| Formula | Symmetry | Method | Result |
|---|---|---|---|
| ScZrTiTaO8 | I-4 | PBE | density 6.284 g/cc; average nearest-neighbour interatomic distance 1.985 angstrom; a 5.023 angstrom; c lattice constant 10.33 angstrom; average distance d$_{avg}$ from Ti to the 4 nearest atoms 1.860 angstrom; average distance d$_{avg}$ from Zr to the 4 nearest atoms 2.073 angstrom |
| Mg$_3$CuAg$_4$ | No. 21 | PBEsol | density 7.106 g/cc; average nearest-neighbour interatomic distance 2.747 angstrom; a 5.549 angstrom; b-axis lattice constant 8.549 angstrom; c lattice constant 5.595 angstrom; average distance d$_{avg}$ from Cu to the 12 nearest atoms 2.857 angstrom |